Formula; Symmetry; Theory; Result
La5AgPb3; P63/mcm; r2SCAN; "T_Curie 262 K; T_MFA 497 K; Curie-Weiss temperature θCW 497 K; energy span of the magnon dispersion 551 meV; spin-wave stiffness coefficient 628 meV Å²; exchange stiffness 1.7 pJ/m"
K2IrBr6; C2/m; r2SCAN; "T_Curie 91 K; T_MFA 128 K; Curie-Weiss temperature θCW 128 K; spin-wave stiffness coefficient 411 meV Å²; exchange stiffness 0.63 pJ/m"